Simulation summary

Crystal; Symmetry; Method; Average electron effective mass [mₑ]
Ca₄Se₃Cl₂; C2/m, no. 12; r2SCAN+rVV10; 0.60
Zn₃ScAlO₆; R3m, no. 160; r²SCAN; 0.38
C₇H₆NNaO₃S₂; P2₁2₁2₁, no. 19; r2SCAN+rVV10; 6.60
CdC₅ONH₅Cl₂; C2/c, no. 15; r2SCAN+rVV10; 4.40
Li₂Mn(CO₃)(PO₄); P2₁/m, no. 11; r2SCAN+U; 1.40
VF₄ (vanadium tetrafluoride); C2/m, no. 12; r2SCAN+U+rVV10; 24.00
Pb₂AcUS₆; R3, no. 146; r2SCAN+rVV10; 15.00
Rb₄LaNp₃O₁₂; Im3̄m, no. 229; r²SCAN; 6.10
RbMgInF6; Imma; r²SCAN; 0.65
K₆TeO₆; R3̄, no. 148; r²SCAN; 0.49
Ca2NbN3; C2/c; r²SCAN; 0.49
NaPb₂BiBr₈; P2/m, no. 10; r2SCAN+rVV10; 1.10
Ca2MgWN4; Pmn21; r²SCAN; 1.60
RbSrNbS₄; P2₁/m, no. 11; r2SCAN+rVV10; 1.40
Cs6H3Br2Cl; C2/m; r2SCAN+rVV10; 0.55
Ba4OSe2S; Imma; r2SCAN+rVV10; 0.46
Rb₂SrCd₂S₄; C2/m, no. 12; r2SCAN+rVV10; 0.31
K2NaThF8; Pmmm; r²SCAN; 16.00
TiMnCoSi; F-43m; r²SCAN; 2.20
Na5YMo4O16; I41/a; r²SCAN; 4.90
C₁₃H₁₆ClN₃O₂S; P1̄, no. 2; r2SCAN+rVV10; 11.00
SrCoSbO₅; C2/c, no. 15; r2SCAN+U; 15.00
Na2TcI8; C2/m; r2SCAN+rVV10; 13.00
Li₃ScI₆; C2, no. 5; r2SCAN+rVV10; 3.50